Simulation summary

Q: What does r²SCAN+rVV10//rev-vdW-DF2 give for CH₃CHCH/W(110) (remark: the same calculation in rev-vdW-DF2 missed its lab check; some starts fell apart, so it may be short-lived)?
A: The reaction energy of formation from gaseous CH₄ and gaseous H₂ is 1.09 eV.

Task: estimate the optB88-vdW//rev-vdW-DF2 result for Al(CH₃)₃* dissociation into Al(CH₃)₂* and CH₃* on Al-precovered Ru(0001) (13.8 Al/nm²) (supercell area of 1.02 nm²) (remark: the same calculation in rev-vdW-DF2 missed its lab check on clean surfaces' barriers; an adsorbed state may be short-lived; the surface itself rearranges).
Answer: activation energy (Ea) relative to the adsorbed reactant state 0.17 eV

Q: What does LDA on r²SCAN geometries give for shear displacement of 1/6[112̄] across the (111) slip plane in iridium in Fm3̄m (3% out-of-plane tensile strain, with work against the resulting constant stress counted in the energy) (remark: not checked against measurements)?
A: The unstable stacking fault energy γ_usf with relaxation only normal to the slip plane is 600 mJ/m² and the γ-surface energy at the full slip vector, atoms relaxed only perpendicular to the slip plane is 361 mJ/m².

Task: estimate the r²SCAN with HSE06 band edges result for C on O's site in B-Ta2O5 in C2/c (on the 8f site with 2 Ta neighbours at a mean 1.92 Å, with the pure elements as reservoirs) (remark: an unsure finite-size correction; not checked against measurements).
Answer: defect formation energy with EF halfway between the VBM and CBM 4.66 eV and energetically most favorable charge state, Fermi level halfway between VBM and CBM 6 e